| Compound | Space group | Case | Functional | Calculated band gap [eV] |
|---|---|---|---|---|
| Ta3WMn2(1 1 0) | P4/mmm, #123 | film thickness 8.7 Å | r2SCAN | 0.00 |
| Hf5NbRu4(1 0 1) | P4/mmm, #123 | film thickness 12.6 Å | optB88-vdW | 0.00 |